Computed values

## BH3* → BH2* + H* on Mo(110) already carrying 8.9 × 10¹⁴ Cl adatoms/cm², slab cell with a surface area of 1.12 nm²
rev-vdW-DF2 results
B-H separation at the saddle point for the dissociating bond: 1.77 Å
rigid-slab imaginary frequency at the first-order saddle point, given as a positive number: 665 cm^-1
net Bader charge of the adsorbate at the transition state: -0.80 e
ΔZPE‡ (forward): -0.06 eV